Simulation summary

[rev-vdW-DF2] Nb4GaC2P (P-6m2): density of states within about 0.2 eV of the Fermi energy = 0.381 states/eV per atom
[vdW-DF-cx] Y3CoTe (P21/m), (010) surface, 3.9 Å film: density of states within about 0.2 eV of the Fermi energy = 0.996 states/eV per atom
[DFT-LDA] Au3Al2 (Pnma), (100) surface, 6.0 Å film: density of states within about 0.2 eV of the Fermi energy = 0.370 states/eV per atom
[v2-sregTM] orthorhombic V5Sn (Cmmm, #65): density of states within about 0.2 eV of the Fermi energy = 0.915 states/eV per atom